Computed values

1. P₂Te₂S, 2D form: LDA (VWN)+SOC calculated band-gap energy 0.61 eV
2. BaTi₃O₆ (P4/mmm, no. 123): TPSS average DOS within approximately ±0.2 eV of the Fermi level 0.316 states/eV per atom, near-E_F spin polarization 53.14 %, maximum local spin moment 1.513 μ_B
3. VCrB₇C (Pm, no. 6), +2.25% biaxial strain in the (001) plane, other dimensions held: PBEsol calculated band-gap energy 0.00 eV
4. Mg₄PCl₅ (P6̄2m, no. 189): PET-OMAD-S (machine-learned potential) bulk modulus B 36 GPa